{"formula": "ordered Rb₀.₅K₀.₅Cl(110) slab", "sg": "P4/mmm", "case": "9.4 Å thick", "xc": "DFT (PBEsol)", "E_vac − E_CBM [eV]": 1.10}
{"formula": "ordered SiSe₁.₅S₀.₅", "case": "isolated sheet", "xc": "DFT (PBE)", "E_vac − E_CBM [eV]": 3.22}
{"formula": "Sb₂Se₂Te", "sg": "R3m", "case": "isolated sheet, 1L", "xc": "DFT-LDA", "remark": "doubtful", "E_vac − E_CBM [eV]": 4.43}
{"formula": "hafnium trisulfide", "sg": "P2₁/m", "case": "isolated sheet, 1L", "xc": "PBE+D3(BJ)", "E_vac − E_CBM [eV]": 4.85}